DFT results

* orthorhombic HfWO5 (Pmn21, #31), at a pressure of 4 GPa: r2SCAN average volume per atom 13.9 Å³/atom
* triclinic CdTaVO6 (P-1, #2): PET-MAD-S 1.6 (machine-learned potential) average volume per atom 12.5 Å³/atom
* monoclinic LuAlTa2O8 (P2, #3), fixed LuScTa2O8 cell: r2SCAN0 computed minimum vertical band gap 6.423 eV
* rhombohedral NiO (R-3m, #166), +2% isotropic strain within the (11-20) plane: PET-OMat-S (machine-learned potential) strain-induced change in total energy 7.589 meV/atom, average of the two in-plane principal stresses (tension taken as positive) 6.532 GPa